Computed values

| Crystal | Symmetry | Case | Functional | Remark | Result |
|---|---|---|---|---|---|
| monoclinic In₅N₂P₃ | Cm | - | SevenNet-l3i5 (machine-learned potential) | - | bulk modulus 72 GPa |
| monoclinic Sr₂AuIn₃(0 1 0) slab | Cm | 7.3 Å slab | HSE06 | - | density of states within about 0.2 eV of the Fermi level 0.599 states/eV per atom |
| orthorhombic BaCu₂Al₃ | Cmcm | neutral V_{Cu} defect, 24-atom supercell | r²SCAN | - | mean outward shift of the defect site's first shell of neighbours -0.027 Å; largest shift of a host atom 0.064 Å |
| tetragonal Ga₃PAsSb | P4̄m2 | Se_{As} defect, on 1 of 4 sublattice sites | HSE06 | doubtful: it includes the strain energy of another functional's geometry | substitution energy 0.69 eV |
| CdZn2Te3 | Imm2 | (010) surface, 13.2 Å film | PET-OMat-S (machine-learned potential) | - | surface energy 0.23 J/m2 |
| spinel LiAl₅O₈ | - | neutral Al_{Li} defect, 56-atom supercell | r²SCAN | - | mean outward shift of the defect site's first shell of neighbours -0.134 Å; largest shift of a host atom 0.135 Å |
| ordered BiSbS₁.₅Te₁.₅ | - | nanosheet | r²SCAN+rVV10 | - | electron affinity 4.93 eV |
| tetragonal silver gallium sulfide(1 1 0) slab | - | 12.0 Å slab | r²SCAN | - | electron affinity 4.14 eV |
| triclinic AuCuSn₂ | P1 | Ga_{Sn} defect (site 3 of 6), on 1 of 12 sublattice sites | r²SCAN | - | substitution energy -0.13 eV |
| tetragonal Y₈Al | I4/mmm | - | PET-OMAD-S (machine-learned potential) | - | bulk modulus 41 GPa |
| Sr2Ca6Ir | Fm-3m | La substituting for Ca, 1 in 24 | BLYP | - | density of states within about 0.4 eV of the Fermi level 0.799 states/eV per atom |
| Zr3SnO8 | I-42m | - | rigid-ion Morse (force field) | - | volume 11.1 Å³/atom |
| orthorhombic LaRhAl₂ | Cmcm | - | r²SCAN | - | density of states within about 0.2 eV of the Fermi level 0.552 states/eV per atom |
| tetragonal WMo₈ | I4/mmm | neutral V_{Mo} defect (next to 6 Mo and 2 W), 27-atom supercell | r²SCAN | - | mean outward shift of the defect site's first shell of neighbours -0.003 Å; largest shift of a host atom 0.019 Å |
| tetragonal Sc₂HfGe₂ | P4/mbm | - | r²SCAN | - | volume 19.7 Å³/atom |
| orthorhombic ordered Cd₀.₂₅Zn₀.₇₅S₀.₇₅Se₀.₂₅ | Pma2 | neutral V_{Zn} defect (next to 3 S and 1 Se), 32-atom supercell | r²SCAN+rVV10 | doubtful: the moment doesn't fit the electron count, so bands are partly filled on this k-mesh | net spin moment of the cell 0.889 μB; largest spin moment on one atom 0.233 μB |
| Ti6CSb | R-3 | As substituting for Sb, 1 in 4 | r²SCAN+SOC | - | density of states within about 0.4 eV of the Fermi level 0.714 states/eV per atom |
| Nb6WRh | I4/mmm | (100) surface, 11.4 Å film | rev-vdW-DF2 | doubtful: it includes the strain energy of another functional's geometry | surface energy 2.68 J/m2 |
| tetragonal CrPd₂Au | P4/mmm | - | r²SCAN | - | net moment 0.92 μB/atom |
| orthorhombic ordered Rb₀.₅Na₀.₅Mg₀.₂₅Cd₀.₇₅Bi | Fmm2 | - | HSE06 | doubtful: it includes the strain energy of another functional's geometry | energy of mixing from RbNaMg2Bi2 and RbNaCd2Bi2 in the P4mm structure -3.079 meV/atom |
| cubic FrVN₂ | Fd3̄m | Ta_{V} defect, on 1 of 8 sublattice sites | HSE06 | - | substitution energy -0.64 eV |
| monoclinic ordered KI₁.₅Br₀.₅ | C2/m | - | r²SCAN | doubtful | mean electron mass 0.91 m_e |
| hexagonal Mg₃RhPd₂Ga₃ | P6̄2m | - | HSE06 | - | density of states within about 0.4 eV of the Fermi level 0.300 states/eV per atom |
| tetragonal ordered Cd₀.₅Zn₀.₅SiAs₂ | I4̄ | - | PBEsol+D3(BJ) | - | computed widest gap near the Fermi level 0.803 eV; computed gap between filled and empty levels 0.803 eV |
| Mg3PdZn | - | (110) film, about 9 Å thick (on the ordered crystal's own axes) | r²SCAN | - | density of states within about 0.2 eV of the Fermi level 0.387 states/eV per atom |
| tetragonal La₂Ni₄AgP₃ | P4̄m2 | neutral V_{Ni} defect (site 1 of 3), 30-atom supercell | HSE06 | - | density of states within about 0.4 eV of the Fermi level 0.327 states/eV per atom |
| tetragonal V₄W₃ | I4/mmm | neutral Vac_{V} defect (site 2 of 2), supercell of 35 atoms, under vanadium-rich conditions | PET-MAD-S 1.6 (machine-learned potential) | - | defect formation energy 3.77 eV |
| In5N2As2Sb | Cm | (010) surface, 6.0 Å film | GGA-PBEsol | - | electron affinity 4.30 eV |
| tetragonal VPt₆Pd | P4/mmm | neutral Vac_{V} defect, 32-atom supercell | GGA-PBEsol | - | density of states within about 0.4 eV of the Fermi level 1.097 states/eV per atom |
| UNi2Ge2 | I4/mmm | Nb substituting for U, 1 in 6 | GGA-PBEsol | - | substitution energy 0.77 eV |
| CaLaCuTe3 | P21/m | (010) surface, 8.6 Å film | r²SCAN | - | surface energy 0.56 J/m2 |
| rhombohedral ordered In₀.₂Ga₀.₈As₀.₂Sb₀.₈ | R3m | neutral As_{Sb} defect (site 4 of 4), 30-atom supercell | rMS-RPBEl | - | density of states within about 0.4 eV of the Fermi level 0.055 states/eV per atom |